Crystal  System  Method  Remark  EB(O 1s) (adsorbate-free surface E_vac = 0, calibrated to one experimental line) [eV]  O 1s chemical shift referenced to the substrate's own O 1s line [eV]
hydroxylated α-cristobalite SiO2(101) (single silanols, 4.9 OH/nm²)  O atom (in Cl3H2HfO3Si; bonded to Si and Hf) of the adsorbed product of the step Si-O-H* + HfCl4 → Si-O-HfCl3* + HCl (earlier: SiCl4 binds at O-H and loses Cl as HCl, then H2O replaces the grafted group's Cl with OH, releasing HCl (three times)), adsorbed at a surface density of 0.61 × 10¹⁴ per cm²  PBEsol ΔSCF on r2SCAN+rVV10 geometries  its lab check passed, but had no case like this; the product may have lower forms  537.29  -0.65
hydroxyl-covered monoclinic HfO2(-111) with OH densities of 2.3 nm⁻² (terminal) and 2.3 nm⁻² (bridging)  surface O atom (bonded to Hf, and to Hf of the adsorbate; accepting an H bond from O; level with the adsorbate-free surface's top heavy atom) beside the adsorbed product of the step O-H* + Hf(OtBu)4 → O-Hf(OtBu)3* + tBuOH, adsorbed at a surface density of 0.76 × 10¹⁴ per cm²  HSE06 ΔSCF on r2SCAN+rVV10 geometries  its lab check passed, but had no case like this; the product may have lower forms  534.89  -0.31